Computed values

compound	case	method	remark	adsorption energy (negative if bound) [eV]
SiH(NMe2)3 adsorbed on bare NiAl(110)	adsorbed as the whole molecule, 1.08 per square nanometre	rev-vdW-DF2	the same calculation in r2SCAN+rVV10 missed its lab check; at best metastable, as a reacted form is lower in r2SCAN+rVV10	-0.98